Calculated properties

zb-AlN:Li,P with Li on 16.7% and P on 16.7% of cation sites, fully relaxed, single Al32Li8P8N48 SQS by r2SCAN+rVV10 -> CN_eff(N) 3.3, mean interatomic distance from N to its bonded neighbors 1.814 angstrom
(Mg, Si) co-doped layered hexagonal AlN with 16.7% Mg and 16.7% Si on the cation sites, layers held flat, +2% biaxial strain relative to the wurtzite phase's (0001) plane, one Al32Mg8Si8N48 SQS cell by r2SCAN+rVV10 -> CN_eff(N) 3.8, mean interatomic distance from N to its bonded neighbors 1.860 angstrom